Simulation summary

When MnRh2Zn (Fm-3m) is calculated with DFT (r2SCAN), the bulk modulus is 187 GPa.

When AlCo2Pr2 (Immm) is calculated with DFT (PBE), the bulk modulus is 80 GPa.

We ran DFT (r2SCAN) on NbOs2B6 (Cmcm) and found that its bulk modulus is 315 GPa.

When EuIr2Si2 (I4/mmm) is calculated with DFT (PBE), the bulk modulus is 140 GPa.